DFT results

bare W(110), S atom (in C4H9S; bonded to C, and to 3 W of the surface) of reacted BuSH (split into C4H9S (on W) and H (on W)), coverage 0.88 per nm² | RPBE ΔSCF on r2SCAN+rVV10 geometries (remark: its lab check passed, but had no case like this; other products may be lower) | S 2p3/2 core-electron binding energy (CEBE) from E_F on a scale anchored to one measured line: 162.99 eV
hydroxylated monoclinic HfO2(-111), with 2.3 terminal OH and 2.3 bridging OH per nm², S atom (bonded to 2 C, and to Hf of the surface) of intact adsorbed thiophene, coverage 0.76 per nm² | HSE06 ΔSCF on r2SCAN+rVV10 geometries (remark: its lab check passed, but had no case like this) | S 2p3/2 core-level binding energy (CLBE, from the surface's pre-adsorption vacuum level, aligned to one measured peak): 169.45 eV
clean Co(0001), S atom (in C2H5S; bonded to C, and to 3 Co of the surface) of reacted EtSH (split into C2H5S (on Co) and H (on Co)), areal coverage of 1.19 per square nanometer | PBEsol ΔSCF on r2SCAN+rVV10 geometries (remark: its lab check passed, but had no case like this; other products may be lower) | S 2p3/2 core-electron binding energy (CEBE) from E_F on a scale anchored to one measured line: 162.32 eV
SiO₂ (amorphous, dried, strained and exposed Si, free OH: 1.4/nm²), S atom (bonded to H and C, and to Si of the surface) of intact adsorbed HexSH, areal coverage of 0.69 per square nanometer | r2SCAN ΔSCF on r2SCAN+rVV10 geometries (remark: its lab check passed, but had no case like this; one small patch, and a learned potential made the glass; the surface is metastable, as it has a lower form) | S 2p3/2 core-level binding energy (CLBE, from the surface's pre-adsorption vacuum level, aligned to one measured peak): 170.76 eV
ZrO₂(1̄11) (monoclinic, hydroxylated, bridging OH at 4.5 nm⁻²), S atom (in CH3O3S; bonded to 3 O and C) of the adsorbed product of the step OH* + MeSO3H → O3SMe* + H2O, areal coverage of 0.75 per square nanometer | HSE06 ΔSCF on r2SCAN+rVV10 geometries (remark: its lab check passed, but had no case like this; the product may have lower forms) | S 2p3/2 core-level binding energy (CLBE, from the surface's pre-adsorption vacuum level, aligned to one measured peak): 173.78 eV
surface-hydroxylated (0001) α-Al₂O₃ (areal density of bridging OH = 15.3 nm⁻²), S atom (bonded to O of the surface; accepting 2 H bonds from O) of adsorbed atomic S, areal coverage of 0.73 per square nanometer | r2SCAN ΔSCF on r2SCAN+rVV10 geometries (remark: its lab check passed, but had no case like this; less sure, as electrons probably drifted into a level that the hole pulls down) | S 2p3/2 core-level binding energy (CLBE, from the surface's pre-adsorption vacuum level, aligned to one measured peak): 166.22 eV
MgO with a hydroxylated (111) face carrying bridging OH at an areal density of 13.1 nm⁻², S atom (in CH3O3S; bonded to 3 O and C) of the adsorbed product of the step OH* + MeSO3H → O3SMe* + H2O, areal coverage of 1.09 per square nanometer | HSE06 ΔSCF on r2SCAN+rVV10 geometries (remark: its lab check passed, but had no case like this; the product may have lower forms) | S 2p3/2 core-level binding energy (CLBE, from the surface's pre-adsorption vacuum level, aligned to one measured peak): 171.84 eV
0.5 ML O(3-fold hollow)/Mo(110)-(2×1), S atom (in F3S; bonded to 3 F, and to O of the surface) of reacted SF6 (split into F3S (on O) and 3 × F (on Mo)), areal coverage of 0.89 per square nanometer | RPBE ΔSCF on r2SCAN+rVV10 geometries (remark: its lab check passed, but had no case like this; other products may be lower) | S 2p3/2 core-electron binding energy (CEBE) from E_F on a scale anchored to one measured line: 167.93 eV
clean TiN(100) slab, S atom (bonded to 2 C, and to Ti of the surface) of intact adsorbed thiophene, areal coverage of 0.86 per square nanometer | RPBE ΔSCF on r2SCAN+rVV10 geometries (remark: its lab check passed, but had no case like this) | S 2p3/2 core-electron binding energy (CEBE) from E_F on a scale anchored to one measured line: 163.09 eV
pristine CoSi₂(111) terminated by a complete Si–Co–Si triple layer, S atom (in SH; bonded to H, and to Si and Co of the surface) of reacted H2S (split into SH (on Co and Si) and H (on Co)), areal coverage of 0.91 per square nanometer | RPBE ΔSCF on r2SCAN+rVV10 geometries (remark: its lab check passed, but had no case like this; other products may be lower) | S 2p3/2 core-electron binding energy (CEBE) from E_F on a scale anchored to one measured line: 162.60 eV
amorphous HfO2 on monolayer WS2, mean line of the regular S atoms inside the monolayer WS2 in a stack | PBEsol ΔSCF on HSE06+D3(BJ) geometries (remark: one small model of the interface) | core-level S 2p3/2 binding energy (from the valence band maximum of monolayer WS2, calibrated to one measured line): 161.71 eV
Si(100)-(2×1), with one H on each dimer atom, S atom (in F4S, which has no bond to the surface; bonded to 4 F) of reacted SF6 (split into F4S (with no bond to the surface) and 2 × F (on Si)), coverage 0.85 per nm² | r2SCAN ΔSCF on r2SCAN+rVV10 geometries (remark: its lab check passed, but had no case like this; other products may be lower; less sure, as electrons probably drifted into a level that the hole pulls down; a charge-transfer final state, so the main line may lie higher) | S 2p3/2 core-level binding energy (CLBE, from the surface's pre-adsorption vacuum level, aligned to one measured peak): 174.04 eV
clean RuAl(110) slab, S atom (in C4H4S; bonded to C, and to 2 Ru and Al of the surface) of reacted thiophene (rearranged), areal coverage of 1.00 per square nanometer | RPBE ΔSCF on r2SCAN+rVV10 geometries (remark: its lab check passed, but had no case like this; other products may be lower) | S 2p3/2 core-electron binding energy (CEBE) from E_F on a scale anchored to one measured line: 162.49 eV
Ru(0001)-(2×2) with 0.25 ML of O in hcp sites, S atom (bonded to 3 Ru of the surface) of reacted COS (split into CO (on Ru) and S (on Ru)), areal coverage of 0.99 per square nanometer | r2SCAN ΔSCF on r2SCAN+rVV10 geometries (remark: its lab check passed, but had no case like this; other products may be lower) | S 2p3/2 core-electron binding energy (CEBE) from E_F on a scale anchored to one measured line: 161.38 eV
clean Cu(111), S atom (in CH3S; bonded to C, and to 2 Cu of the surface; one of 2 alike) of reacted Me2S2 (split into 2 × CH3S (on Cu)), areal coverage of 1.14 per square nanometer | r2SCAN ΔSCF on r2SCAN+rVV10 geometries (remark: its lab check passed, but had no case like this; other products may be lower) | S 2p3/2 core-electron binding energy (CEBE) from E_F on a scale anchored to one measured line: 161.74 eV
gaseous diethyl sulfide (Et2S), S atom (bonded to 2 C), in the isolated-molecule limit | HSE06 ΔSCF on r2SCAN+rVV10 geometries | S 2p3/2 binding energy (referenced to the vacuum level, calibrated to one measured line): 168.48 eV | shift in S 2p3/2 core ionisation energy relative to sulfur attached to 2 H in H₂S gas: -1.72 eV